First-principles data

Q: What does DFT (r2SCAN) give for rhombohedral Ge4Ni2Pt in R-3m, no. 166?
A: The lattice parameter a is 3.817 angstrom, the c is 25.40 angstrom, the ρ is 9.372 g/cm³ and the mean nearest-neighbor separation is 2.444 angstrom.